Simulation summary

[DFT-HSE06] monoclinic ZrO2 (space group P21/c), Pt on Zr's site, charge -1, spin 1/2, about C1 symmetry, nucleus: Zr with 7 O at 1.99 to 2.32 Å, 3.97 Å from the atom with the most spin (remark: this charge is never the stable one): net unpaired spin inside the atomic Voronoi polyhedron = 0.014 electrons, local s-channel spin population (PAW-sphere projection) = 0.002 electrons, d contribution to the site's PAW-sphere spin magnetisation = 0.012 electrons
[dielectric-dependent range-separated hybrid r²SCAN] Co on W's site beside O on Se's site in free-standing monolayer 2H-WSe2 (remark: such values missed their lab check): ε(2-/-) − Ev = 2.39 eV, Ec − ε(2-/-) = 0.19 eV, ε(-1/-2) − E_vac = -3.38 eV